First-principles data

r2SCAN meta-GGA gives Au<sub>3</sub>CuCa<sub>4</sub> (Pmm2) an average net Bader charge per Ca atom of 1.38 e, an average net Bader charge per Cu atom of -1.01 e and an average net Bader charge per Au atom of -1.50 e. r2SCAN+rVV10 gives ThGdTe<sub>4</sub> (Imm2) an average net Bader charge per Gd atom of 1.69 e, an average net Bader charge per Th atom of 1.95 e and an average net Bader charge per Te atom of -0.91 e. r2SCAN meta-GGA predicts that Rh<sub>3</sub>YAs (I4mm) has an average net Bader charge per Y atom of 1.81 e, an average net Bader charge per Rh atom of -0.55 e and an average net Bader charge per As atom of -0.14 e. r2SCAN+rVV10 gives BaSrCa2Se4 (P2/m) an average net Bader charge per Ba atom of 1.40 e, an average net Bader charge per Sr atom of 1.51 e, an average net Bader charge per Ca atom of 1.51 e and an average net Bader charge per Se atom of -1.48 e. r2SCAN+rVV10 predicts that C<sub>7</sub>H<sub>7</sub>Cl<sub>2</sub>NO<sub>2</sub>S (P-1) has an average net Bader charge per C atom of 0.07 e, an average net Bader charge per H atom of 0.16 e, an average net Bader charge per O atom of -1.39 e, an average net Bader charge per N atom of -1.49 e, an average net Bader charge per S atom of 3.18 e and an average net Bader charge per Cl atom of -0.23 e. r2SCAN+rVV10 predicts that C<sub>16</sub>H<sub>18</sub>N<sub>2</sub> (P-1) has an average net Bader charge per C atom of 0.02 e, an average net Bader charge per H atom of 0.04 e and an average net Bader charge per N atom of -0.54 e. r2SCAN meta-GGA gives TcP<sub>3</sub> (Pnma) an average net Bader charge per Tc atom of 0.45 e and an average net Bader charge per P atom of -0.15 e. r2SCAN+U predicts that Cu<sub>6</sub>La<sub>2</sub>Sr<sub>2</sub>Ba<sub>2</sub>O<sub>13</sub> (Fmm2) has an average net Bader charge per Ba atom of 1.55 e, an average net Bader charge per Sr atom of 1.62 e, an average net Bader charge per La atom of 2.11 e, an average net Bader charge per Cu atom of 1.02 e and an average net Bader charge per O atom of -1.28 e.